Computed values

Task: estimate the rev-vdW-DF2 result for surface-bound CH3I on (210)-oriented TiSi (silicon termination, axial lengths b < c < a) (remark: this method missed its lab check on binding energies).
Answer: harmonic Gibbs free energy of adsorption at 10 Pa and 200 °C 0.20 eV, harmonic Gibbs free energy of adsorption at 10 Pa and 300 °C 0.42 eV and harmonic Gibbs free energy of adsorption at 10 Pa and 400 °C 0.64 eV

Q: What does rev-vdW-DF2 give for EtCpH* on Rh(211) (EtCpH: 1-ethylcyclopentadiene) (remark: this method missed its lab check on binding energies)?
A: The harmonic Gibbs free energy of adsorption at 10 Pa and 200 °C is -1.54 eV, the harmonic Gibbs free energy of adsorption at 10 Pa and 300 °C is -1.25 eV and the harmonic Gibbs free energy of adsorption at 10 Pa and 400 °C is -0.96 eV.

Q: What does RPBE//rev-vdW-DF2 give for NO/NiSi2(111) (Si-terminated) (remark: the same calculation in rev-vdW-DF2 missed its lab check on binding energies; the surface itself rearranges)?
A: The harmonic Gibbs free energy of adsorption at 10 Pa and 200 °C is 0.32 eV, the harmonic Gibbs free energy of adsorption at 10 Pa and 300 °C is 0.59 eV and the harmonic Gibbs free energy of adsorption at 10 Pa and 400 °C is 0.85 eV.

Task: estimate the rev-vdW-DF2 result for C2H4 adsorbed on Si-terminated C49-TiSi2(021) (axes a < c < b) (remark: this method missed its lab check on binding energies).
Answer: harmonic Gibbs free energy of adsorption at 10 Pa and 200 °C 0.06 eV, harmonic Gibbs free energy of adsorption at 10 Pa and 300 °C 0.31 eV and harmonic Gibbs free energy of adsorption at 10 Pa and 400 °C 0.56 eV

Q: What does optB88-vdW//rev-vdW-DF2 give for adsorbed H2O on Si-terminated tetragonal WSi2(112) (remark: the same calculation in rev-vdW-DF2 missed its lab check on binding energies)?
A: The harmonic Gibbs free energy of adsorption at 10 Pa and 200 °C is 0.66 eV, the harmonic Gibbs free energy of adsorption at 10 Pa and 300 °C is 0.87 eV and the harmonic Gibbs free energy of adsorption at 10 Pa and 400 °C is 1.08 eV.

Task: estimate the rev-vdW-DF2 result for BH2Cl on the (111) surface of iridium (remark: this method missed its lab check on binding energies).
Answer: harmonic Gibbs free energy of adsorption at 10 Pa and 200 °C -0.84 eV, harmonic Gibbs free energy of adsorption at 10 Pa and 300 °C -0.58 eV and harmonic Gibbs free energy of adsorption at 10 Pa and 400 °C -0.33 eV

Task: estimate the rev-vdW-DF2 result for CH3CH(CH3)CH2CH(CH3)CH3 on the (0001) surface of ruthenium (remark: this method missed its lab check on binding energies).
Answer: harmonic Gibbs free energy of adsorption at 10 Pa and 200 °C 0.41 eV, harmonic Gibbs free energy of adsorption at 10 Pa and 300 °C 0.66 eV and harmonic Gibbs free energy of adsorption at 10 Pa and 400 °C 0.90 eV

Q: What does optB88-vdW//rev-vdW-DF2 give for CH3NH2/NbSi2(10-12) (Si-terminated) (remark: the same calculation in rev-vdW-DF2 missed its lab check on binding energies; the surface itself rearranges)?
A: The harmonic Gibbs free energy of adsorption at 10 Pa and 200 °C is 0.22 eV, the harmonic Gibbs free energy of adsorption at 10 Pa and 300 °C is 0.47 eV and the harmonic Gibbs free energy of adsorption at 10 Pa and 400 °C is 0.72 eV.